- In2ZrN2 (R-3m): rVV10 m_h* (harmonic average over directions) 0.201 mₑ, isotropic shear modulus μ (Hill approximation) 23.22 GPa, modulus of elasticity (Hill average) 60.14 GPa, elastic tensor component C11 172.5 GPa, elastic tensor component C12 68.63 GPa
- Ga3AlAs3Bi (R3m): GFN1-xTB (tight binding) volume per atom 26.7 Å^3/atom
- Cd7HgSe8 (P3m1): HSE calculated band-gap energy 1.10 eV
- Al2RuTi (F-43m), (001)-plane biaxial strain: -1.2%: PBE0 calculated direct band gap 1.548 eV
- CdI2-type SiS2: ωB97X calculated band-gap energy 6.89 eV
- GaScInN3 (Imm2): GGA-PBEsol wavenumber of the lowest-lying optical phonon at the Brillouin zone centre (negative if imaginary) -96.89 1/cm, ε_∞ (isotropic average) 9.468, polarization-averaged long-wavelength refractive index 3.077
- H5NF2 (Imm2): GLLB-SC calculated direct band gap 12.84 eV
- θ-Ni2Si (P63/mmc): r²SCAN DOS near E_F (about ±0.2 eV) 0.547 states/eV per atom
- ZrTiPbO2 (Cmcm): PBEsol+DMFT calculated band-gap energy 0.00 eV
- Mn4ZrHf (F-43m), +0.5% uniaxial deformation along [110]: PET-OMat-S (machine-learned potential) (remark: without LO-TO splitting) highest Γ-point phonon frequency 310 1/cm
- NiCo5Sc2B4 (Cmmm): r2SCAN+rVV10 DOS near E_F (about ±0.4 eV) 0.477 states/eV per atom
- NbTa5C2N4 (Amm2): MACE-MPA-0 (machine-learned potential) wavenumber of the lowest-lying optical phonon at the Brillouin zone centre (negative if imaginary) 53.44 1/cm
- La3Y3InGa2Ge3 (C2), +3% biaxial strain in the (001) plane: LDA volume per atom 25.7 Å^3/atom
- Mg6NiPtPd4 (I4/mmm), +0.8% uniaxial strain along [001]: r²SCAN volume per atom 15.4 Å^3/atom
- FePTe (P2_1/c): HSE volume per atom 16.3 Å^3/atom
- Zn3Hg2S5 (R3m): r²SCAN cell parameter a 3.933 Å, c 49.20 Å, ρ 5.726 g/cm3, mean nearest-neighbor separation 2.373 Å
- Ta2HfSc3P6 (C2/m): r²SCAN ρ 6.823 g/cm3, mean nearest-neighbor separation 2.551 Å, cell parameter a 6.299 Å, lattice parameter b 11.00 Å, c 6.410 Å, cell angle beta (conventional cell) 109.3 deg
- IrPtSi (P4/nmm), cell parameters taken from PtNiSi: optB86b-vdW DOS near E_F (about ±0.2 eV) 0.430 states/eV per atom
- Zn6S2Te3Se (Cm): BLYP (remark: doubtful: it includes the strain energy of another functional's geometry) formation enthalpy -0.59 eV/atom
- CsSrBiBr6 (P312), +1.6% biaxial strain in the (11-20) plane: HISS calculated direct band gap 4.843 eV
- Ru2TiCN2 (P-3m1): GGA-PBEsol DOS near E_F (about ±0.2 eV) 0.661 states/eV per atom, isotropic shear modulus μ (Hill approximation) 96.90 GPa, modulus of elasticity (Hill average) 262.1 GPa, elastic tensor component C11 436.0 GPa, elastic tensor component C12 289.5 GPa, elastic tensor component C13 227.5 GPa
- Zn5BeSe6 (P3m1): r²SCAN wavenumber of the lowest-lying optical phonon at the Brillouin zone centre (negative if imaginary) 34.83 1/cm, ε_∞ (isotropic average) 6.154, polarization-averaged long-wavelength refractive index 2.481, birefringence n_∥ − n_⊥ relative to the optic axis 0.037
- SnZnNiCo (I-4m2), cell parameters taken from CoNiZnGe: GGA-PBEsol mean nearest-neighbor separation 2.482 Å, mean distance d_avg of the 12 nearest atoms from the Sn site 2.551 Å
- Cu2BaGeS3Se (P1): PET-MAD-S 1.6 (machine-learned potential) wavenumber of the lowest-lying optical phonon at the Brillouin zone centre (negative if imaginary) 21.55 1/cm